Calculated properties

Compound  Space group  System  Method  Remark  Result
ε-indium monoselenide  P-6m2, No. 187  C_Se (site 1 of 2), site fraction 1/16  vdW-DF-C09  -  computed energy gap between occupied and unoccupied states 0.134 eV
Sn3PtS7Se  Cm  Sb substituting for Sn (next to 6 S), 1 in 6  HSE12s  -  computed energy gap between occupied and unoccupied states 0.000 eV
P4N3Cl11  R3, No. 146  O_N, site fraction 1/6  PBEsol+D3  -  computed energy gap between occupied and unoccupied states 0.719 eV
MgZn3S2Te2  Pm, No. 6  As_Te (next to 2 Mg and 2 Zn), doped with 12.5% arsenic  HSE06 hybrid DFT  -  computed energy gap between occupied and unoccupied states 0.290 eV
Ba2Zn2AsSbF2  P4mm  Ga substituting for Zn, 1 in 8  HSE06 hybrid DFT  -  computed energy gap between occupied and unoccupied states 0.000 eV
InAl3As3Sb  R3m  neutral As interstitial, 32-atom cell  HSE06 hybrid DFT  -  computed energy gap between occupied and unoccupied states 0.000 eV
TaNbP2  Pc  neutral P vacancy (next to 1 Nb and 5 Ta), 32-atom cell  HSE06 hybrid DFT  -  computed energy gap between occupied and unoccupied states 0.000 eV
CaV2O5  Pmmn  -  HSE06 hybrid DFT  -  computed energy gap between occupied and unoccupied states 3.241 eV; maximum spin magnetic moment on a single atom 0.783 μ_B
Cs2Mn3Se4  Ibam, No. 72  Mn_i^0, simulation box of 36 atoms  optB86b-vdW  not the ground state  computed energy gap between occupied and unoccupied states 0.022 eV
AgCuHgGeSe4  I-4, No. 82  V_Ge^0, simulation box of 32 atoms  DFT (PBEsol)  -  computed energy gap between occupied and unoccupied states 0.000 eV
WGa4  Im-3m, No. 229  V_Ga^0, simulation box of 40 atoms  B3LYP  doubtful: the moment doesn't fit the electron count, so bands are partly filled on this k-mesh  computed energy gap between occupied and unoccupied states 0.000 eV; cell spin magnetic moment 0.750 μ_B; maximum spin magnetic moment on a single atom 0.086 μ_B
InGa2N2As  P3m1  neutral N-on-As antisite (site 1 of 2), 48-atom cell  N12-SX  -  computed energy gap between occupied and unoccupied states 0.000 eV
Ga4NAs2Sb  I-4, No. 82  Te_Sb, site fraction 1/4  DFT-LDA  -  computed energy gap between occupied and unoccupied states 0.000 eV
Ga5Al2N5P2  P1, No. 1  Ga_Al^0 (3-fold site), simulation box of 28 atoms  PBEsol+D3(BJ)  -  computed energy gap between occupied and unoccupied states 0.000 eV
ZrPdGe  Pnma, No. 62  -  BEEF-vdW  -  computed energy gap between occupied and unoccupied states 0.000 eV
cubic cesium cadmium chloride  Pm-3m, No. 221  V_Cs^0, simulation box of 35 atoms  DD-RSH-CAM  -  computed energy gap between occupied and unoccupied states 0.000 eV